## bare Cu(100), ordered monolayer of the amine C18H39N (R-NH2 → RNH2*, R = octadecyl), 4.51 molecules per nm², 2 per cell
r2SCAN+rVV10 on rev-vdW-DF2 geometries results
remark: this kind of calculation missed its lab check; such changes were mostly too negative
work function shift ΔΦ on coating: -2.73 eV